Simulation summary

r²SCAN predicts that Ag substituting for Ni (11-fold site) in Ni5Si2 (space group P2/m) (1 in 20) has a substitution energy of 1.52 eV. DFT-LDA gives Zr at the Al position in Co2AlSi2 (space group P-3m1, No. 164) (1 out of 9) a density of states within about 0.4 eV of the Fermi level of 0.324 states/eV per atom. PBEsol+DMFT gives Ni2Cu2Al3 (11-20) (space group R3m, No. 160) (t_film = 4.0 Å) a largest lasting moment of a d shell in the paramagnet of 0.311 μB, a largest instantaneous moment of a d shell of 0.983 μB and a mass enhancement of the quasiparticles of 1.640. GGA-PBEsol gives Hf2Zr2Nb3N7 (space group C2/m, No. 12) a lowest optical phonon at the zone centre (negative if imaginary) of -136.1 cm⁻¹. HSE gives Nb at the Ta position (15-fold site) in mu-Ta7Ni6 (1 out of 28) a substitution energy of 0.14 eV. r²SCAN gives the neutral In self-interstitial in InGa6P3Sb4 (space group Cm, No. 8) (42 atoms per supercell) (remark: doubtful: a label or description may not fit the structure that was computed) a largest shift of a host atom of 2.692 Å. r²SCAN gives MgCdSe2 (11-20) (space group R-3m, No. 166) (t_film = 7.9 Å) an electron affinity of 4.31 eV. r²SCAN predicts that clinopyroxene NaFeGe2O6 (remark: not the ground state) has a shortest distance between two atoms of 1.730 Å.